Calculated properties

We ran r2SCAN on an Na atom dissolved interstitially in amorphous Ta$_{4}$N (initially placed in the largest voids and relaxed, averaged over sites) (remark: a learned potential made the glass) and found that its net atomic charge of Na from Bader analysis, saddle point of the easiest hop is 0.69 e, its volume enclosed by the zero-flux surfaces around Na at the lowest-barrier hop's saddle point is 6.9 Å3, its Na magmom at the transition state of the easiest hop is 0 μB and its d$_{min}$(Na–X), X = any atom, at the lowest-energy-barrier saddle point is 2.40 Å.